Au₂O₄Pd (P4/ncc); r²SCAN; N(EF) with SOC 0.10 per eV per atom
AuCuPtZn (Pmmm); r²SCAN; N(EF) with SOC 0.20 per eV per atom
Hg4Te3S (R3m); r2SCAN+rVV10; N(EF) with SOC 0.02 per eV per atom
Pd₂Se₃Ta (P2₁/m); r2SCAN+rVV10; N(EF) with SOC 0.42 per eV per atom
BaBi₂MgZn (P3m1); r2SCAN+rVV10; N(EF) with SOC 0.018 per eV per atom
As₄Hf₇ (C2/m); r²SCAN; N(EF) with SOC 0.46 per eV per atom
Al₂HfIr₃ (P4/mmm); r²SCAN; N(EF) with SOC 0.23 per eV per atom; cohesion energy calculated with SO coupling 6.43 eV per atom
Hf2Ti3Ge4 (P21/c); r²SCAN; N(EF) with SOC 0.60 per eV per atom
Y3Ni2Sn7 (Cmmm); r²SCAN; N(EF) with SOC 0.30 per eV per atom
Hf₄In₃ (P6/mmm); r²SCAN; N(EF) with SOC 0.29 per eV per atom
Au₂PdSb₄ (C2/m); r²SCAN; N(EF) with SOC 0.48 per eV per atom
HfZrAgAu (P4mm); r²SCAN; N(EF) with SOC 0.52 per eV per atom
Y5Au4Ga (P4/mmm); r²SCAN; N(EF) with SOC 0.52 per eV per atom
NiPt₂Zn₃ (P4/mmm); r²SCAN; N(EF) with SOC 0.24 per eV per atom; cohesion energy calculated with SO coupling 3.68 eV per atom
MnSe₄Ta (P2/m); r2SCAN+rVV10; N(EF) with SOC 0.35 per eV per atom
Sr2RhAu3Ga4 (P-4m2); r²SCAN; N(EF) with SOC 0.50 per eV per atom